First-principles data

4H-ZnS in P63mc, No. 186, -0.5% uniaxial strain along [0001]; GLLB-SC (remark: doubtful: the result may owe much to the strain of another method's geometry); calculated band gap: 3.6 eV; vs experimental value: unstrained ZnS (4H, P63mc): band gap = 3.85 eV
Sr2GeO4 in P21/m; revPBE0; calculated band gap: 6.1 eV